First-principles data

Within DFT-PBEsol, LiZrPdGa (space group F-43m) is found to have a harmonic average of the effective mass of holes over crystal directions of 0.723 m0, a Hill-averaged shear modulus GH of 64.45 GPa, a modulus of elasticity (Hill average) of 165.2 GPa, an elastic modulus C11 of 172.9 GPa and an elastic modulus C12 of 102.7 GPa.
NaScCu2Cl6 (space group R-3) was studied in HSEsol+SOC (remark: doubtful), where its harmonic average of the effective mass of holes over crystal directions equals 2.028 m0.
BaSrHf2O6 (space group Imm2) was studied in DFT-r2SCAN (remark: doubtful: two programs disagree under PBEsol), where its harmonic average of the effective mass of holes over crystal directions equals 2.278 m0.
CaGeAs2O8 (space group C2/m) was studied in mTASK (remark: doubtful), where its harmonic average of the effective mass of holes over crystal directions equals 1.948 m0.
ZnY4Se7 (space group Cm) was studied in mBEEF, where its harmonic average of the effective mass of holes over crystal directions equals 0.548 m0.
LuRhF6 (space group R-3) was studied in WC (remark: doubtful), where its harmonic average of the effective mass of holes over crystal directions equals 4.367 m0.
Within DFT-r2SCAN, SnC7 (space group P-43m) is found to have a harmonic average of the effective mass of holes over crystal directions of 0.346 m0 and an alloy formation energy referenced to the Fd-3m phases of carbon and tin of 1353 meV/atom.
Within mBEEF, ZnAlAsS (space group R3m) (remark: doubtful: the cell isn't fully relaxed) is found to have a harmonic average of the effective mass of holes over crystal directions of 0.321 m0.
Sb3GaSe3STe2 (space group Cm) was studied in rVV10, where its harmonic average of the effective mass of holes over crystal directions equals 0.380 m0, its highest Γ-point phonon frequency of the simulation cell equals 232.4 cm-1 and its energy of mixing ΔE_mix (reference states: Sb3GaSe4Te2 and Sb3GaS4Te2, both in space group Cm) equals -7.177 meV/atom.
ScZnAlO4 (space group R3m) was studied in mBJ, where its harmonic average of the effective mass of holes over crystal directions equals 2.056 m0.
In3GaAl2As6 (space group P3m1) was studied in MS-B86bl (remark: doubtful: the gap is so narrow that the bands may be inverted), where its harmonic average of the effective mass of holes over crystal directions equals 0.077 m0.
Within r²SCAN+SOC, PbAt2 (space group P63mc) is found to have a harmonic average of the effective mass of holes over crystal directions of 0.184 m0.
Ga7As6P (space group I-4m2) was studied in DFT-PBEsol, where its harmonic average of the effective mass of holes over crystal directions equals 0.089 m0, its Hill-averaged shear modulus GH equals 44.52 GPa, its modulus of elasticity (Hill average) equals 110.5 GPa, its elastic modulus C11 equals 138.6 GPa and its elastic modulus C12 equals 24.74 GPa.
Within r²SCAN+D3(BJ)-ATM, CaAl2Ge2O8 (space group P-3) (remark: doubtful) is found to have a harmonic average of the effective mass of holes over crystal directions of 5.135 m0.
Within DFT-r2SCAN, InGa2AlSb2As2 (space group Amm2) (remark: doubtful: the gap is so narrow that the bands may be inverted) is found to have a harmonic average of the effective mass of holes over crystal directions of 0.204 m0.
InGaAlP3 (space group Cm) was studied in DFT-PBEsol, where its harmonic average of the effective mass of holes over crystal directions equals 0.253 m0, its Hill-averaged shear modulus GH equals 42.49 GPa, its modulus of elasticity (Hill average) equals 108.1 GPa, its Hill-averaged Poisson ratio equals 0.272 and its HV (empirical estimate) equals 6.416 GPa.
Within HLE17, NaKSeS (space group P3m1) is found to have a harmonic average of the effective mass of holes over crystal directions of 1.656 m0.
Within TASK, CuSc3P2Te2 (space group P-4m2) is found to have a harmonic average of the effective mass of holes over crystal directions of 1.313 m0.
Sr2YBiO6 (space group C2/m) was studied in DFT-HSE06 (remark: doubtful), where its harmonic average of the effective mass of holes over crystal directions equals 1.553 m0.
K3RbAu2Sb2 (space group Pm) was studied in MGGAC, where its harmonic average of the effective mass of holes over crystal directions equals 1.519 m0.
Within MS0, LiTaOsGe (space group F-43m) is found to have a harmonic average of the effective mass of holes over crystal directions of 0.459 m0.
Na2RbRhCl6 (space group R3) was studied in DFT-r2SCAN (remark: doubtful), where its harmonic average of the effective mass of holes over crystal directions equals 4.378 m0.
Within TASK, AgRhS2 (space group R-3m) is found to have a harmonic average of the effective mass of holes over crystal directions of 0.819 m0.
Within mTASK, Na4AuI2Cl (space group P2/m) (remark: doubtful) is found to have a harmonic average of the effective mass of holes over crystal directions of 1.064 m0.